With DFT-PBEsol, we obtain for the V_Te^{×} defect (site 1 of 7) in Zn8SeTe7 (space group No. 156) (48-site supercell, all Δμ = 0 relative to the elemental phases) a formation energy of 3.1 eV.
Calculations on Cd3ZnSi4As8 (space group No. 5) with hybrid DFT (HSE06) yield an energy of mixing from ZnSiAs2 and CdSiAs2 in the I-42d structure of 8.359 meV/atom.
Calculations on Si substituting for C (next to 6 Zr) in YZr3C2S2 (space group P3m1) (1 in 8) with HSEsol yield a density of states within about 0.4 eV of the Fermi level of 0.264 states/eV per atom.
With BLYP+D3, we obtain for the (11-20) surface of LaCu2InO4 (space group P-3m1) (9.0 Å film) (remark: doubtful: it includes the strain energy of another functional's geometry) a surface energy of 0.9 J/m².